At the r2SCAN+rVV10 level, FeAg3Cl6 (P-31c, trigonal) shows an E_form of -0.85 eV per atom.

At the r2SCAN level, antiperovskite RhFe3N shows an E_form of -0.14 eV per atom.

At the r2SCAN+U level, VFeF6 (P4/mmm, tetragonal) shows an E_form of -2.90 eV per atom.

According to r2SCAN, aluminum antimonate (AlSbO4) (Cmmm, orthorhombic) has an E_form of -2.31 eV per atom.

According to PBE, Co5Mn4Ti (P4/mmm, tetragonal) has an E_form of -0.09 eV per atom.

According to HSE06, Ba2ZrSnO6 (Fm-3m) has an E_form of -2.86 eV per atom.

At the r2SCAN level, cinnabar HgTe (P3121) shows an E_form of -0.17 eV per atom. In experiments on HgTe (F-43m), the formation enthalpy is -7.6 kcal/mol, or -0.165 eV/atom (298 K).

According to r2SCAN, BaCd2V2O8 (P-3) has an E_form of -2.36 eV per atom.